gas-phase dissociative ionization e⁻ + Co(CO)2(NO)(NMe3) → Co(CO)2(NMe3)⁺ + NO + 2 e⁻
functional: B2GP-PLYP-D3(BJ)//ωB97X-D3(BJ)
remark: not checked against measurements
thermochemical threshold Eth(0 K): 7.37 eV

amorphous 1:3:6 indium-gallium-zinc oxide, O atom (bonded to 2 In and 2 Zn; 2.71 Å from the defect) at interstitial H (charge -1; as H on metal; nearest metals Zn at 1.7 Å, Zn at 1.8 Å, Zn at 1.9 Å, Zn at 2.4 Å and Ga at 3.1 Å)
functional: HSE06 on r2SCAN geometries
remark: such values missed their lab check; a learned potential made the glass; usually not the lowest form at this charge; includes a lasting rearrangement of the glass
electric quadrupole coupling constant C_Q of the O-17 nucleus: -3.22 MHz